Calculated properties

* Tb4Ga13 [Cmmm, orthorhombic]: r²SCAN ΔHf -0.51 eV/atom
* BaB2O4 [R3c]: r2SCAN+rVV10 ΔHf -2.93 eV/atom
* NaAg7MnGa7O8S8 [P1, triclinic]: r²SCAN ΔHf -1.09 eV/atom
* Lu4Mn4B13C3 [Pm, monoclinic]: r²SCAN ΔHf -0.55 eV/atom
* CaWO4 [Pbcn]: r²SCAN ΔHf -2.84 eV/atom [observed: CaWO4 (I41/a): formation enthalpy = -1645.2 kJ/mol (single crystal, 298 K)]
* ThGe [Cmcm]: r²SCAN ΔHf -0.84 eV/atom
* TiTaAuN [P6_3mc, hexagonal]: r²SCAN ΔHf -0.94 eV/atom
* NaZr4Ga2N2 [P3m1, trigonal]: r2SCAN+rVV10 ΔHf -1.11 eV/atom